Computed values

With optB88-vdW//rev-vdW-DF2, we obtain for the reaction Sc(acac)3* → Sc(acac)2* + acac* on Al/Sc-terminated Al3Sc(111) precovered with 4.9 CH3 per nm² (2.03 nm² cell, acac: acetylacetonate) (remark: the same calculation in rev-vdW-DF2 missed its lab check on clean surfaces' barriers; DFT didn't follow the whole path; it binds differently on the clean surface) a change in transition-state energy from the clean surface, with both energies relative to the gas of 1.69 eV.